PBEsol on rescaled r²SCAN geometries run on AlN2Ti (I41/amd, #141), P at a vacancy trap on the Al sublattice, P next to 3 N, one Ti atom moved from its own site to a site of Al (remark: not checked against measurements; the small cell strains the interstitial, raising its energy; the lone vacancy reconstructs, with one Ti atom moved from its own site to a site of Al) finished: E_b of interstitial P to the vacancy (no ZPE, E_b > 0 for attraction) = 4.67 eV, trapping energy of interstitial phosphorus at the vacancy (positive if trapping is favourable, including r2SCAN zero-point energy) = 4.69 eV
PBEsol on rescaled r²SCAN geometries run on titanium(IV) carbide (Fm-3m, #225), P at a vacancy trap on the C sublattice, P next to 6 Ti (remark: not checked against measurements; the lowest interstitial has a host atom off its site, which may take a high barrier to reach; in the undisturbed crystal it would dissolve less, bind to vacancies more strongly and perhaps move faster) finished: E_b of interstitial P to the vacancy (no ZPE, E_b > 0 for attraction) = 3.54 eV, trapping energy of interstitial phosphorus at the vacancy (positive if trapping is favourable, including r2SCAN zero-point energy) = 3.54 eV